Computed values

substrate-free Hf0.5Zr0.5O2 film 6 cation layers thick, cut parallel to the (101) plane of the tetragonal P42/nmc crystal, indexed on a 3.6 × 3.6 × 5.2 Å cell, Hf and Zr in alternate planes, with 2 H2O taken up on each face, doped with 1 La for Hf and 1 interstitial H per 45 Å² cell, dopants in the middle layers | LDA on r2SCAN+rVV10 geometries (remark: not checked against measurements) | solution energy (taking up hexagonal La2O3 and H2O and giving off monoclinic HfO2): 0.297 eV per La
free-standing ZrO2 slab (parent phase: monoclinic P21/c, orientation: (111), cation layers: 6), bare slab, 2 La_Zr + 1 V_O per 49 Å² cell, La in the middle layers | LDA on r2SCAN+rVV10 geometries (remark: not checked against measurements) | solution energy (taking up hexagonal La2O3 and giving off monoclinic ZrO2): 0.787 eV per La | magnitude of the change on doping in the vacuum-level step: 0.42 eV